First-principles data

TiIrCoAl in F-43m, cubic, at the lattice parameters of HfIrCoAl by PET-OMat-S (machine-learned potential) (remark: without LO-TO splitting) -> maximum zone-center phonon frequency (no LO-TO splitting) 264 cm-1
GaAl5Sb6 in C222 by HSE12 -> computed VBM–CBM gap 1.75 eV
WRu2Ni in P4/mmm, tetragonal, at the lattice parameters of NbRu2Ni by r²SCAN -> DOS near EF (about ±0.2 eV) 0.558 states/eV per atom, mean Fermi speed 4.771 10⁵ m/s, largest on-site spin moment 0.000 μ_B
Fe3GaSi2 in P6/mmm, hexagonal by HSE03 -> DOS near EF (about ±0.4 eV) 0.302 states/eV per atom, largest on-site spin moment 2.615 μ_B
TiS2 in P42/mnm by HSE -> frequency of the lowest Γ-point optical mode (negative values denote imaginary frequencies) -74.30 cm-1
HfV2B6 in P6/mmm, hexagonal by HSE12 -> elastic stiffness constant C33 495.7 GPa, elastic stiffness constant C44 243.4 GPa, isotropic Poisson ratio (VRH) 0.163, longitudinal sound velocity vl (polycrystalline) 9.128 km s⁻¹, polycrystalline transverse sound velocity 5.795 km s⁻¹, Debye temperature (elastic) 934.0 K
SrNb2O6 in C2/m, monoclinic by GGA-PBEsol (remark: without LO-TO splitting) -> maximum zone-center phonon frequency (no LO-TO splitting) 843 cm-1
YScS2 in Cm by GGA-PBEsol -> volume 18.9 Å3/atom
TaMo3 in Immm, +4.5% shear strain between [010] and [001] by MACE-MPA-0 (machine-learned potential) (remark: without LO-TO splitting) -> maximum zone-center phonon frequency (no LO-TO splitting) 244 cm-1
La2CuAl in Pmm2, orthorhombic by GGA-PBEsol -> DOS near EF (about ±0.2 eV) 0.716 states/eV per atom, mean Fermi speed 3.054 10⁵ m/s, polycrystalline shear modulus in the Voigt-Reuss-Hill approximation 26.91 GPa, Hill-averaged Young's modulus 68.81 GPa, free-carrier plasma energy averaged over all directions 3.296 eV, ⟨ρλ⟩ (orientational average) 19.45 10⁻¹⁶ Ω m²
HfZrCoNi in Amm2, orthorhombic, biaxially strained by +2% in the (001) plane by GGA-PBEsol -> volume 15.9 Å3/atom
Li3NbO4 in Imm2, orthorhombic by HSE -> computed smallest direct gap 4.752 eV
wurtzite Si0.5Ge0.5 by Tersoff (force field) -> volume 21.3 Å3/atom
chalcopyrite AgAlSe2 in I-42d, -1% uniaxial strain along [001] by HSE -> computed VBM–CBM gap 2.33 eV; vs experimental value: unstrained AgAlSe2 (chalcopyrite, I-42d): band gap 2.55 eV
AgInAt4 in I-4, tetragonal by GGA-PBEsol -> frequency of the lowest Γ-point optical mode (negative values denote imaginary frequencies) 19.75 cm-1
Zr3TaC in Pm-3m by r²SCAN -> DOS near EF (about ±0.2 eV) 0.905 states/eV per atom
AgAuCl4 in C2/c, monoclinic, biaxially strained by +2% in the (001) plane by r2SCAN+D3(BJ) (remark: without LO-TO splitting) -> maximum zone-center phonon frequency (no LO-TO splitting) 347 cm-1
Al3InO4 in Amm2 by GGA-PBEsol -> static relative permittivity 9.5
SrNbNO2 in I4cm, tetragonal, uniaxial [110] strain of -1% by r2SCAN+rVV10 -> volume 13.2 Å3/atom
Ca2Au3 in P-3m1, trigonal by r²SCAN -> computed VBM–CBM gap 0.00 eV
Sn3Ge8Si in P3m1, trigonal by AM05 -> volume 25.7 Å3/atom
WMo3S6Te2 in P3m1, trigonal, biaxially strained by +2.4% in the (0001) plane, cell otherwise fixed by rVV10 -> frequency of the lowest Γ-point optical mode (negative values denote imaginary frequencies) 14.75 cm-1
BaSrZnN2 in I4mm, tetragonal by GGA-PBEsol -> K0 64 GPa
TaNb3Se8 in R-3m by rVV10 -> volume 23.2 Å3/atom
Mg4CdZnO6 in P2/m by mTASK -> computed VBM–CBM gap 4.26 eV
ScInS2 in R3m by r²SCAN -> volume 22.6 Å3/atom
FeCuN in P4/nmm, tetragonal, pressure: 4 GPa by LDA -> magnetic moment 0.79 μ_B/atom
Ti2Ru3PtAl2 in P4/mmm, tetragonal by r²SCAN -> electron-phonon resistivity at 300 K 19.7 μΩ·cm
MoNi2 in Fd-3m, cubic by HSEsol (remark: doubtful: a missing or small moment may come from starting with too little spin, or none) -> K0 288 GPa
Sc2ZnAl in Cmmm, orthorhombic by HSE -> DOS near EF (about ±0.4 eV) 0.445 states/eV per atom
B2PAs in P-4m2 by GGA-PBEsol -> E_f -0.22 eV atom⁻¹
YSH in P-6m2, hexagonal, biaxially strained by +1.6% in the (11-20) plane by PET-OMat-S (machine-learned potential) -> volume 15.6 Å3/atom